Simulation summary

rev-vdW-DF2 run on van der Waals bilayer of WSSe in AbA BcB registry with the S sides of its two S-W-Se layers facing each other, under a vertical pressure of 8 GPa, sites lettered from the bottom, anions in capitals (remark: not checked against measurements; sensitive to the choice of valence shells) finished: d_int (distance between the layers' facing atomic planes) = 2.526 Å
r²SCAN + T-matrix and Boltzmann transport run on rutile SnO2 [P42/mnm], Mg on Sn's site, charge -1, 1 unpaired electron, no free-carrier scattering, 1e20 defects/cm³, averaged over directions (remark: this method missed its lab check on dopants that give free carriers; the defect's scattering is probably a little low; leaves out scattering by the defect's spin or reorientation; the change in the bonds probably reaches beyond the atoms calculated; sensitive to a small gap between the defect's levels) finished: drop in κ_lat at room temperature = 31 %, additional thermal resistivity at room temperature = 9.6 m K/kW
RPBE on rescaled PBEsol geometries run on cubic iridium (Ir) [Fm3̄m, cubic], foreign Mn atom on the (111) crystal face, unreconstructed, with the B step (close-packed, with a triangular microfacet), on the vicinal (332) surface with terraces 12.5 Å wide, one Mn per 8.1 Å of step, with Mn in place of a top-layer Ir atom at the step's foot finished: Mn site moment, m(Mn) = 3.1 μB
LAK on r²SCAN geometries run on zirconium-doped GeO₂ in the rutile (P42/mnm) structure (Zr on 6.25% of Ge sites, 2.2×10²¹ Zr atoms per cm³), periodic array of neutral dopants, at the undoped r2SCAN lattice, no spin-orbit coupling (remark: not checked against measurements) finished: ΔEV on doping (host-core aligned) = -0.016 eV, unfolded spectral weight of the valence band maximum = 98 %, Zr contribution to the valence band maximum = 0.1 %, doping-induced conduction band edge shift (aligned at the host cores) = 0.328 eV, unfolded spectral weight of the conduction band minimum = 88 %, CBM weight on Zr = 0.5 %
PBEsol on HSE06 geometries run on zinc-blende boron nitride, Mn replacing B, charge 0, spin 2, about D2d symmetry, nucleus: Mn with 4 N at 1.81 to 1.82 Å, part of the defect and with the most spin (remark: not checked against measurements; the ground state is unsure) finished: nuclear quadrupole coupling constant of ⁵⁵Mn = 24.3 MHz
GGA-PBEsol run on cubic elemental rhodium (Rh) [Fm3̄m, cubic], randomly distributed substitutional Sb on Rh sites, 2.9 per 100 lattice sites finished: density ρ = 12.6 g/cc, volume change relative to the perfect crystal with the same number of lattice sites (uncertainty at least 0.5 percentage points) = 1.3 %
r²SCAN run on platinum interstitial in amorphous Si₃N₄, charge 0, mean over cells' lowest sites (remark: this method missed its lab check; a learned potential made the glass; the guest binds to a flaw of the glass in some cells) finished: shortest interatomic distance from Pt = 2.04 Å
rev-vdW-DF2 run on Cl-for-Cu substitution at the Al-terminated θ-CuAl₂(001) ∥ 2L graphene CSL interface, one solute atom per 1.08 nm², matched at 3:20 surface cells, rotated by 15°, graphene strained by 3.5% and -0.4% (remark: not checked against measurements; an idealized interface, with no sites tried inside the graphene; the solute relaxes over 1 Å off that site) finished: segregation energy from its most stable form, off the lattice sites beside an empty Cu site, in bulk CuAl2 (negative if bound) (most stable site) = -2.13 eV
r²SCAN ΔSCF on r²SCAN+rVV10 geometries run on clean TiN(100), W atom (in C10H24N3W; bonded to 3 N, and to N of the surface) of the adsorbed product of the step W(NtBu)2(NMe2)2 → W(NtBu)2(NMe2)* + NMe2*, coverage 0.86 per nm² (remark: not checked against measurements; the product may have lower forms; less sure for a transition metal in a compound) finished: core-level W 4f7/2 binding-energy shift (relative to W bonded to 4 N in gaseous W(NtBu)2(NMe2)2, after adding the adsorbate-free surface's work function) = -2.92 eV, initial-state part of the W 4f7/2 shift (relative to W bonded to 4 N in gaseous W(NtBu)2(NMe2)2, after adding the adsorbate-free surface's work function) = -0.36 eV, final-state (screening) part of the W 4f7/2 shift (relative to W bonded to 4 N in gaseous W(NtBu)2(NMe2)2, after adding the adsorbate-free surface's work function) = -2.56 eV
RPBE on r²SCAN geometries run on monolayer of MoS2, then modified (S replaced by F: 2.9 per nm²), recoil ejection of MoF from the surface, kick along the outward normal to the group MoF as a whole with ligands that it shared with its neighbours, which has 3 Mo-S, 2 Mo-F and 1 F-Mo bonds to the surface and whose Mo lies 1.51 Å below the highest atom, 1.40 nm² cell at 0 K (remark: not checked against measurements) finished: rigid separation energy of neutral MoF from the surface (no atoms relaxed) = 7.19 eV
r²SCAN on HSE06 geometries run on monoclinic ZrO2 [P21/c], Ca on Zr's site next to Ta on Zr's site, charge 0, spin 1/2, about C1 symmetry, nucleus: O with 2 Zr at 2.13 to 2.22 Å and 1 Ca at 2.28 Å, with the most spin (remark: this charge is never the stable one; in a test radical the isotropic part was over 25% off the all-electron value) finished: ¹⁷O A_iso = -84.4 MHz, A_dip(¹⁷O) (A∥ = A_iso + 2A_dip) = -112 MHz
r²SCAN+rVV10 run on clean GaAs(110) surface with an adsorbed Sb_4 cluster, lowest flat-lying form finished: d_min(Sb-Sb) in the cluster = 2.89 Å, d_min to surface As = 2.63 Å, net Bader charge of the cluster = 0.22 e, Hirshfeld-partitioned net spin moment on the supported cluster = 0.0 μB, adhesion energy relative to the free cluster frozen in its supported geometry (positive = bound) = 5.58 eV
GGA-PBEsol run on polar o-Hf₀.₅Zr₀.₅O₂ co-doped with cation-site Gd (12.5%) and anion-site F (6.25%), stress-free, one quasi-random Hf14Zr14Gd4O60F4 cell, single domain, axis 1 the long one and 3 along the polarization as counted from fluorite (remark: not checked against measurements) finished: elastic stiffness C44 = 79 GPa, elastic stiffness C55 = 78 GPa, elastic stiffness C66 = 110 GPa
HSE06 on r²SCAN geometries run on non-crystalline In–Ga–Zn oxide with [In]:[Ga]:[Zn] = 5:1:3, O atom (bonded to 1 In and 2 Ga; 3.46 Å from the defect) at interstitial H (charge -1; as H on metal; nearest metals Zn at 1.7 Å, In at 1.9 Å, In at 2.7 Å, In at 3.3 Å and Ga at 3.3 Å) (remark: such values missed their lab check; a learned potential made the glass; usually not the lowest form at this charge) finished: electric quadrupole coupling constant C_Q of the O-17 nucleus = 5.61 MHz
PBE0-D3(BJ)/SMD//B3LYP-D4 run on peracetic acid oxidation of the Si–H bond of the Si model cluster SiH(SiH₃)F–H in aqueous solution, 3 further explicit waters, etchant at 1 mol/L, multistep oxidation (remark: this method missed its lab check) finished: ΔGRC relative to isolated reactants (T = 25 °C) = 23.3 kJ mol⁻¹, G_rel of the Si–O bond-forming, H-transfer transition state TS1 (25 °C, zero at separated reactants) = 35.5 kJ mol⁻¹, Gibbs free energy change for forming the intermediate adduct from the separated reactants at 25 °C = 34.0 kJ mol⁻¹, Gibbs energy at 25 °C of the second activated complex (formation of H–O, scission of Si–H and O–O, transfer of hydrogen) taking the separated reactants as zero = 69.5 kJ mol⁻¹, ΔG of the product complex vs. separated reactants (25 °C) = -418.0 kJ mol⁻¹
B3LYP-D4/C-PCM with no outer waters run on [TaO(C₉H₆NO)(OH)₃]- in aqueous media, distorted octahedral, singlet, ligand bound by 1 phenolic O and 1 ring N; ligand, in any protonation state: 8-hydroxyquinolinate finished: tantalum–phenolic O bond length = 2.086 Å, r(Ta–N_ring) = 2.459 Å, Ta–O_oxo distance = 1.792 Å, shortest Ta–OH bond length = 1.999 Å, maximum Ta–OH bond distance = 2.012 Å
optB86b-vdW on r²SCAN geometries run on trigonal niobium subnitride (Nb₂N) [P3̄1m, trigonal], Ga replacing Nb (remark: not checked against measurements) finished: Ga impurity formation energy, referenced to bulk Ga and bulk Nb = 2.28 eV
DD-r²SCAN run on theta-aluminum(III) oxide, O vacancy, on the O site with 3 Al neighbours at a mean 1.83 Å, net spin 0 μB at charge +2 and 1 μB at charge +1 (remark: one charge is never the lowest (negative U); such values missed their lab check) finished: vertical transition energy for radiative electron capture, initial charge state +2 = 1.55 eV, optical ionization energy (vertical) for electron detrapping from charge +1 = 6.47 eV, Eem for hole capture at q = +1 (vertical, if radiative) = 2.18 eV, vertical valence-band-to-defect transition energy, initial charge +2 = 7.10 eV
LAK on r²SCAN geometries run on BP (F-43m) with Sn on 3.12% of the B sites (1.3×10²¹ cm⁻³), periodic array of neutral dopants, at the undoped r2SCAN lattice, no spin-orbit coupling (remark: not checked against measurements) finished: cell volume times rms matrix element of the dopant potential between conduction states separated by 0.69 Å⁻¹ and lying 0.04 eV from the band edge = 2 eV Å³
HSE run on hexagonal lanthanum sesquioxide [P3̄m1, trigonal], Bi replacing La, net spin 0 μB at charge 0 and 1 μB at charge -1, in a metastable form at charge 0 (remark: one charge is never the lowest (negative U); from an extrapolated curve; such values missed their lab check) finished: Franck–Condon relaxation energy in charge state -1 after a vertical transition from charge state 0 = 1.53 eV, Huang-Rhys parameter for charge state -1, from the relaxed geometry of charge state 0 = 63
optB86b-vdW on r²SCAN geometries run on RuSi [Pm-3m], Ag migration by the vacancy mechanism, on Si's site, paired with a vacancy of Si (remark: not checked against measurements; may not be converged with the cell's size) finished: vacancy–solute binding energy, positive for attraction = -0.19 eV
ωB97X-D3(BJ) run on transition state of the gas-phase ligand exchange Ni(CH2CHCH2)Cp + SiH2I2 → NiCpI + SiH2ICH2CHCH2, triplet path finished: magnitude of the imaginary wavenumber = 222 cm^-1, sum of Hirshfeld atomic charges Σq over the fragment from reactant 1 = 0.05 e, sum of atomic spin populations over the first reactant = 1.88
r²SCAN+rVV10 run on pristine Ru(0001) slab, band of the skeletal bend at CH bonded to two C and N (mixed with the skeletal bend at N bonded to two C and Ru; rock of CH3 bonded to C; the 3rd highest in wavenumber of 3 such; one mode per cell) at the reacting site after the step SiH3(NiPr2) → SiH3* + NiPr2*, 1.0 nm² cell (remark: the product may have lower forms) finished: contribution of the assigned motion to the band = 45 %
r²SCAN run on gallium zinc oxide (amorphous, 1 Ga per 2 Zn), O atom (bonded to 3 Zn; 3.08 Å from the defect) at an O vacancy (charge +2; the missing O was bonded to 1 Ga and 3 Zn; nearest metals Zn at 2.5 Å, Zn at 2.7 Å, Zn at 2.8 Å, Zn at 2.9 Å and Ga at 3.0 Å) (remark: such values missed their lab check; a learned potential made the glass; includes a lasting rearrangement of the glass) finished: electric quadrupole coupling constant C_Q of the O-17 nucleus = 4.20 MHz, quadrupole asymmetry parameter η = 0.82
PBE0-D4//rev-vdW-DF2 run on sublimation Ti2(C7H12N3)4(NtBu)2(s) → Ti2(C7H12N3)4(NtBu)2(g) (C7H12N3 has SMILES C1CN=C2[N-]CCCN2C1), molecular crystal, space group Pbca, 4 formula units per primitive cell (remark: the same calculation in rev-vdW-DF2 missed its lab check on differences between like compounds) finished: electronic sublimation energy (no vibrational corrections) = 184.6 kJ mol⁻¹, ΔH_sub(298 K) estimated as ΔE_static − 2RT = 179.6 kJ mol⁻¹, D4 contribution to ΔE_sub (static) = 213.6 kJ mol⁻¹
r²SCAN+rVV10 run on GaN with dual cation substitution by Ca (16.7%) and Si (16.7%) in the layered-hexagonal (h-BN-type) phase, layers held planar, clamped to the wurtzite phase's (0001) plane at 0% biaxial strain, one quasi-random Ga32Ca8Si8N48 cell finished: average Bader charge of Ga = 1.65 e, average Bader charge of Ca = 1.43 e, average Bader charge of Si = 3.10 e, average Bader charge of N = -1.85 e
r²SCAN run on indium zinc oxide (amorphous, 1 In per 2 Zn), Zn atom (bonded to 5 O; 3.14 Å from the defect) at an O vacancy (charge 0; the missing O was bonded to 2 In and 2 Zn; nearest metals Zn at 1.5 Å, Zn at 1.6 Å, In at 2.3 Å, In at 2.6 Å and Zn at 2.9 Å) (remark: such values missed their lab check; a learned potential made the glass) finished: QCC C_Q for Zn-67 = 13.9 MHz, quadrupole asymmetry parameter η = 0.26
r²SCAN run on orthorhombic hafnium disilicide (HfSi₂) [Cmcm, orthorhombic], freestanding (110) thin film (t = 0.83 nm), 14 atomic layers, both faces Si-terminated and cut 0.38 Å above the next Si layer, 300 K, current along [1-10] (remark: not checked against measurements) finished: ballistic electrical conductance per unit transverse length = 2.64 G₀/nm, ballistic conductance per unit area = 0.247 ×10¹⁵ S/m², ballistic conductance per unit area normalised by its bulk value = 1.02, σ/σ_bulk (same constant τ) = 0.649
RPBE on rescaled PBEsol geometries run on cubic wolfram (W) [Im3̄m, cubic], foreign Ru atom on the (110) crystal face, unreconstructed, with the step along [1-11], on the vicinal (5 4 -1) surface with terraces 11.6 Å wide, one Ru per 8.2 Å of step, with Ru in place of a top-layer W atom at the step's foot finished: Ru site moment, m(Ru) = 0.0 μB
CCSD(T)//ωB97X-D3(BJ) run on reaction of Ta(OH)₂Cl₃ with H₂O to form Ta(OH)₃Cl₂ and HCl in the gas phase (remark: the same calculation in ωB97M-V missed its lab check on transition metals' reaction enthalpies) finished: enthalpy change from reactants to products at 298 K = -2.6 kJ mol⁻¹
r²SCAN+rVV10 run on polar orthorhombic (Pca21) HfO2 with Mg on 3.12% of the cation sites, compensating vacancies on 1.56% of the O sites and uncompensated vacancies on 1.56% of the O sites, stress-free, one quasi-random Hf31MgO62 cell, uniform polarization reversal with oxygen crossing the cation planes, through Pbcm finished: volume per cation at the transition state = 32.22 Å³, calculated electronic band gap (at the transition state) = 1.82 eV
HSE06-D3(BJ) run on β-Si₃N₄(0001) with NH₂ and NH coverages of 6.0 and 6.0 nm⁻², band of the scissor of NH2 bonded to Si (3 modes per cell) at the reacting site before the step N-H* + RuCp2 → N-Ru(C5H5)* + CpH, 1.5 nm² cell (remark: such values missed their lab check in r2SCAN+rVV10) finished: intensity-weighted band center in the harmonic approximation = 1537 cm^-1